r²SCAN predicts that the 193Ir nuclear gamma resonance (NGR) spectrum of La2IrPd3Sn4 (P-4m2, No. 115) has an Ir isomer shift relative to Ir metal of -0.29 mm/s.
r²SCAN predicts that the 193Ir nuclear gamma resonance (NGR) spectrum of La4IrPt (C2/m, No. 12) has an Ir isomer shift relative to Ir metal of 3.33 mm/s.
r²SCAN predicts that the 193Ir Mössbauer spectrum of TiNb2Ir (Ama2) has an Ir isomer shift relative to Ir metal of 1.81 mm/s.
r²SCAN predicts that the 193Ir nuclear gamma resonance (NGR) spectrum of ScRhIrGa (F-43m, No. 216) has an Ir isomer shift relative to Ir metal of -0.35 mm/s and a quadrupolar splitting for Ir of 0.00 mm/s.
r²SCAN predicts that the 193Ir Mössbauer spectrum of IrCuSn4 (I41/amd) has an Ir isomer shift relative to Ir metal of -0.53 mm/s.
r²SCAN gives the 193Ir Mössbauer spectrum of Mg8Rh2Ir (C2/m) an Ir isomer shift relative to Ir metal of 0.25 mm/s.
r²SCAN predicts that the 193Ir nuclear gamma resonance (NGR) spectrum of BaIr2BP (I4mm, No. 107) has an Ir isomer shift relative to Ir metal of -0.11 mm/s.
r²SCAN gives the 193Ir nuclear gamma resonance (NGR) spectrum of FeNi2Ir (Pmmn, No. 59) an Ir isomer shift relative to Ir metal of 0.62 mm/s.
r²SCAN predicts that the 193Ir nuclear gamma resonance (NGR) spectrum of Hf6IrTe2 (P-62m, No. 189) has an Ir isomer shift relative to Ir metal of 2.47 mm/s.
r²SCAN gives the 193Ir nuclear gamma resonance (NGR) spectrum of La2Rh3IrSi4 (P-4m2, No. 115) an Ir isomer shift relative to Ir metal of 0.08 mm/s.
r²SCAN gives the 193Ir nuclear gamma resonance (NGR) spectrum of La4Ir2Au5 (P2/m, No. 10) an Ir isomer shift relative to Ir metal of 1.83 mm/s.
r²SCAN predicts that the 193Ir Mössbauer spectrum of Hf2Ni2Ir4B (I4/mmm) has an Ir isomer shift relative to Ir metal of 0.45 mm/s.
r²SCAN predicts that the 193Ir Mössbauer spectrum of CoIrCuGe (F-43m) has an Ir isomer shift relative to Ir metal of -0.36 mm/s.
r²SCAN gives the 193Ir Mössbauer spectrum of MgIr2Ge (Fm-3m) an Ir isomer shift relative to Ir metal of -1.10 mm/s and a quadrupolar splitting for Ir of 0.00 mm/s.
r²SCAN gives the 193Ir nuclear gamma resonance (NGR) spectrum of Ca3Ir2Ga2 (Pbcm, No. 57) an Ir isomer shift relative to Ir metal of 1.02 mm/s.
r²SCAN gives the 193Ir Mössbauer spectrum of Cr2Rh3Ir3 (P-6m2) an Ir isomer shift relative to Ir metal of 0.84 mm/s.
r²SCAN predicts that the 193Ir nuclear gamma resonance (NGR) spectrum of Sc2IrZn (Fm-3m, No. 225) has an Ir isomer shift relative to Ir metal of 1.89 mm/s and a quadrupolar splitting for Ir of 0.00 mm/s.
r²SCAN gives the 193Ir nuclear gamma resonance (NGR) spectrum of ZrIrGa (Pnma, No. 62) an Ir isomer shift relative to Ir metal of 1.36 mm/s.
r²SCAN predicts that the 193Ir Mössbauer spectrum of IrGe2 (I4/mcm) has an Ir isomer shift relative to Ir metal of -0.67 mm/s.
r²SCAN+rVV10 predicts that the 193Ir nuclear gamma resonance (NGR) spectrum of La5IrSb2 (Pnma, No. 62) has an Ir isomer shift relative to Ir metal of 2.99 mm/s.
r²SCAN gives the 193Ir Mössbauer spectrum of YbIrIn5 (P4/mmm) an Ir isomer shift relative to Ir metal of -0.68 mm/s.
r²SCAN predicts that the 193Ir nuclear gamma resonance (NGR) spectrum of Ta3V3Ir2 (R32, No. 155) has an Ir isomer shift relative to Ir metal of 1.87 mm/s.
r²SCAN gives the 193Ir Mössbauer spectrum of CaRhIrSi2 (I-4m2) an Ir isomer shift relative to Ir metal of 0.06 mm/s.
r²SCAN gives the 193Ir Mössbauer spectrum of Mg2Ir3Zn (P63/mmc) an Ir isomer shift relative to Ir metal of 0.80 mm/s.
r²SCAN gives the 193Ir nuclear gamma resonance (NGR) spectrum of Ni2IrGa3 (P4/mmm, No. 123) an Ir isomer shift relative to Ir metal of -1.01 mm/s.
r²SCAN gives the 193Ir nuclear gamma resonance (NGR) spectrum of Ti3Ir2CuGaAl2 (Amm2, No. 38) an Ir isomer shift relative to Ir metal of 1.23 mm/s.
r²SCAN gives the 193Ir nuclear gamma resonance (NGR) spectrum of LaIrCd (Cmcm, No. 63) an Ir isomer shift relative to Ir metal of 1.78 mm/s.
r²SCAN predicts that the 193Ir nuclear gamma resonance (NGR) spectrum of IrAsS (Pmn2_1, No. 31) has an Ir isomer shift relative to Ir metal of -0.28 mm/s.
r²SCAN gives the 193Ir nuclear gamma resonance (NGR) spectrum of Ti3Ni2Ir (Cmmm, No. 65) an Ir isomer shift relative to Ir metal of 1.72 mm/s.
r²SCAN predicts that the 193Ir nuclear gamma resonance (NGR) spectrum of Ti6IrAu (Pm-3, No. 200) has an Ir isomer shift relative to Ir metal of 1.85 mm/s.
r²SCAN gives the 193Ir nuclear gamma resonance (NGR) spectrum of EuIr3Ge7 (R-3c, No. 167) an Ir isomer shift relative to Ir metal of -0.27 mm/s.
r²SCAN predicts that the 193Ir Mössbauer spectrum of Sc4IrGa3 (Pmm2) has an Ir isomer shift relative to Ir metal of 1.66 mm/s.